Computed values

an isolated pair of neutral Ar and Zr atoms, lowest electronic state found, head-on collision, by centre-of-mass energy by scalar-relativistic r2SCAN (remark: not checked against measurements; r2SCAN's free Zr atom has a configuration that isn't the lowest in CCSD(T)) → distance of closest approach at 1 eV 2.271 Å, distance of closest approach at 3 eV 2.009 Å, distance of closest approach at 10 eV 1.692 Å, distance of closest approach at 30 eV 1.390 Å, distance of closest approach at 100 eV 1.071 Å
single gas-phase pair of neutral Mo and Pt atoms, lowest state found, impact parameter b = 0, vs. Ecm by scalar-relativistic r2SCAN (remark: not checked against measurements) → distance of closest approach at 300 eV 0.959 Å, distance of closest approach at 1000 eV 0.728 Å, distance of closest approach at 3000 eV 0.533 Å
an isolated pair of neutral Ge and La atoms, lowest electronic state found, head-on collision, by centre-of-mass energy by scalar-relativistic CCSD(T) (remark: not checked against measurements) → distance of closest approach at 1 eV 2.007 Å, distance of closest approach at 3 eV 1.909 Å, distance of closest approach at 100 eV 1.178 Å, distance of closest approach at 300 eV 0.911 Å, distance of closest approach at 1000 eV 0.668 Å, distance of closest approach at 3000 eV 0.4721 Å
single gas-phase pair of neutral He and Hf atoms, lowest state found, impact parameter b = 0, vs. Ecm by scalar-relativistic MP2 (remark: not checked against measurements; lacks spin-orbit coupling, which matters here) → distance of closest approach at 1 eV 1.733 Å, distance of closest approach at 3 eV 1.445 Å, distance of closest approach at 10 eV 1.173 Å, distance of closest approach at 30 eV 0.921 Å, distance of closest approach at 100 eV 0.659 Å